Simulation summary

Calculations on the gas-phase dissociation SbH2(SiMe3) → SbH(SiMe3) + H with CCSD(T)//ωB97X-D3(BJ) (remark: not checked against measurements) yield a D_0 of 2.77 eV. Calculations on CH2C(CH2)NCHCH on the Ni/Si-terminated NiSi(010) surface (b < a < c setting) with rev-vdW-DF2 (remark: this method missed its lab check) yield a formation energy relative to CH4(g), NH3(g) and H2(g) of 4.12 eV. Calculations on the gas-phase reaction Ni(dmp)2 → Ni(dmp) + dmp (dmp: 3-dimethylaminopropyl) with a collision-limit estimate on ωB97M(2)//PBE0-D3(BJ) (remark: not checked against measurements; far from the other functionals) yield a maximum possible log10 k∞ at 200 °C, k∞ in s⁻¹ of -17.9, a maximum possible log10 k∞ at 300 °C, k∞ in s⁻¹ of -10.8 and a maximum possible log10 k∞ at 400 °C, k∞ in s⁻¹ of -5.8. Calculations on a Mo(CO)5 surface species on tetragonal MoSi2(110) with Mo and Si in the outermost layer with rev-vdW-DF2 (remark: a pose with a barely broken bond is lower; some starts fell apart, so it may be short-lived) yield a longest carbon-oxygen bond length in the adsorbate of 1.30 Å. Calculations on the gas-phase dissociative electron attachment e⁻ + Ru(cod)(CO)3 → Ru(cod)(CO)2⁻ + CO (cod: 1,5-cyclooctadiene) with ωB97M-V//ωB97X-D3(BJ) (remark: not checked against measurements) yield a reaction threshold energy from thermochemistry at 0 K of 0.32 eV. Calculations on a Zn atom (bonded to 5 O; 3.77 Å from the defect) at an O vacancy holding one H (charge -1; as H on metal; the missing O was bonded to 3 In and 1 Zn; nearest metals Ga at 1.7 Å, In at 1.7 Å, In at 2.5 Å, In at 2.9 Å and Zn at 3.2 Å) in amorphous In-Ga-Zn oxide (In:Ga:Zn = 4:1:1) with r2SCAN (remark: such values missed their lab check; a learned potential made the glass; metals trap two of the electrons, and in HSE06 such forms are almost never as stable as charge +1) yield a QCC C_Q for Zn-67 of 14.2 MHz and a quadrupolar asymmetry parameter ηQ of 0.70. With r2SCAN, we obtain for an O atom (bonded to 2 In and 2 Zn; 3.75 Å from the defect) at an O vacancy (charge +2; the missing O was bonded to 2 In and 2 Zn; nearest metals Zn at 1.6 Å, Zn at 1.9 Å, In at 2.5 Å, In at 2.6 Å and Ga at 3.0 Å) in InGaZnO4 quenched into the amorphous state at 270 K ps⁻¹ (remark: not checked against measurements; a learned potential made the glass; includes a lasting rearrangement of the glass; without the cell's charged background, about 0.2 eV higher per unit of positive charge; with the core hole its sign may differ) a ΔEB(O 1s, initial state) with respect to the pristine-film O average of -0.18 eV and an O 1s binding energy shift without final-state effects, relative to the same atom in the absence of the defect of -0.16 eV. Calculations on an O atom (bonded to 2 Ga and 2 Zn; 2.49 Å from the defect) at an O vacancy holding one H (charge +1; as H on metal; the missing O was bonded to 2 Ga and 2 Zn; nearest metals Ga at 1.8 Å, Ga at 2.3 Å, Zn at 2.3 Å, Zn at 2.5 Å and Zn at 3.2 Å) in amorphous mixed oxide of indium, gallium and zinc in the atomic proportions 1:3:6 with r2SCAN (remark: not checked against measurements; a learned potential made the glass; without the cell's charged background, about 0.2 eV higher per unit of positive charge; with the core hole its sign may differ) yield a ΔEB(O 1s, initial state) with respect to the pristine-film O average of 0.75 eV and an O 1s binding energy shift without final-state effects, relative to the same atom in the absence of the defect of 0.36 eV. Calculations on Ir on Au's site at the intrinsic stacking fault on (111) in gold (Au) (Fm-3m, #225) with r²SCAN (VASP) (remark: this method missed its lab check) yield a change in fault energy per 1% of sites, estimated for a dilute random solid solution of 5.5 mJ/m². With LDA + Landauer transport, we obtain for Mn substituting for Ti at the (011) twin boundary in C54 TiSi2 (3.53 solute atoms per nm², with a the shortest axis and c the longest) (remark: the same calculation in r2SCAN missed its lab check on pure metals' clean boundaries; the solute hardly binds there; the solute's site lies off the boundary plane; what a magnetic solute adds depends strongly on the functional; the functionals differ on the solute's moment; may not be converged; its magnetic state is unsure) a solute-induced increase in specific grain boundary resistance of 1.36 fΩ m², an areal resistance of 2.16 fΩ m², a ⟨R⟩, average electron reflection probability of 56.8 % and a Landauer conductance per unit cross-sectional area of 0.2632 ×10¹⁵ S/m². With LAK on r²SCAN geometries, we obtain for a Ga atom (bonded to 5 O; 2.77 Å from the defect) at interstitial H (charge +1; as a hydroxyl; nearest metals Ga at 2.3 Å, Ga at 2.4 Å, Ga at 2.4 Å, Ga at 2.8 Å and Ga at 3.0 Å) in amorphous Ga2O3 (remark: such values missed their lab check; a learned potential made the glass) a ⁷¹Ga quadrupole coupling constant (C_Q) of -12.8 MHz. Calculations on HfO2 (P21/c) (baddeleyite structure, axes a < b < c, β = 100°, in compression along [001], other stresses relaxed) with r2SCAN yield a lateral strain ε_lat parallel to [010] at 0.8% axial shortening of 0.3 %, a lateral strain ε_lat parallel to [010] at 2% axial shortening of 0.7 %, a lateral strain ε_lat parallel to [010] at 4% axial shortening of 1.2 %, a lateral strain ε_lat parallel to [010] at 6% axial shortening of 1.7 %, a lateral strain ε_lat parallel to [010] at 8% axial shortening of 2.1 % and a lateral strain ε_lat parallel to [010] at 10% axial shortening of 2.4 %. Calculations on a surface N atom (bonded to 2 H and Si, and to B of the adsorbate; donating 2 H bonds to N; 0.1 Å below the adsorbate-free surface's top heavy atom) beside intact adsorbed BCl3 on β-Si3N4(0001) (6.0 NH2/nm², 6.0 NH/nm²) (at a coverage of 0.67/nm²) with HSE06 ΔSCF on r²SCAN+rVV10 geometries (remark: its lab check passed, but had no case like this) yield a binding energy Eb of the nitrogen 1s level with respect to the vacuum level of the surface without adsorbates (calibrated to one measured line) of 403.56 eV and a N 1s binding energy shift relative to the substrate peak of 3.12 eV. With PBEsol, we obtain for Hf0.5Zr0.5O2, tetragonal, S.G. P42/nmc (in-plane lattice fixed to the polar phase's (101) plane at +3% biaxial strain, most stable orientation of this phase, one Hf16Zr16O64 special quasirandom structure) (remark: not checked against measurements; the tetragonal cell is distorted, and is tetragonal only on average) a one third of the trace of the optical dielectric tensor of 5.26. Calculations on a surface Si atom (bonded to 3 Si, and to N of the adsorbate; 0.2 Å below the adsorbate-free surface's top heavy atom) beside reacted SiH3(NEt2) (split into SiH3 (on Si) and C4H10N (on Si)) on clean Si(100)-p(2×2) with buckled dimers (at a coverage of 0.85/nm²) with r²SCAN on r²SCAN+rVV10 geometries (remark: other products may be lower) yield a Bader charge on Si in the ground state of 0.98 e and a Si Bader charge (core-hole state, incl. hole charge) of -0.21 e. With r²SCAN + T-matrix and Boltzmann transport, we obtain for Hf_Al in aluminum nitride (AlN) (charge state +1, free-carrier scattering neglected, defect concentration 1 × 10²⁰ cm⁻³) (remark: this method missed its lab check on dopants that give free carriers; the defect's scattering is probably a little low) a mean phonon-defect scattering rate at 2 THz (force-constant perturbation only) of 0.39 ns⁻¹, a mean phonon-defect scattering rate at 3 THz (force-constant perturbation only) of 2.3 ns⁻¹, a mean phonon-defect scattering rate at 4 THz (force-constant perturbation only) of 8.9 ns⁻¹, a mean phonon-defect scattering rate at 6 THz (force-constant perturbation only) of 75 ns⁻¹, a mean phonon-defect scattering rate at 8 THz (force-constant perturbation only) of 55 ns⁻¹ and a mean phonon-defect scattering rate at 12 THz (force-constant perturbation only) of 23 ns⁻¹.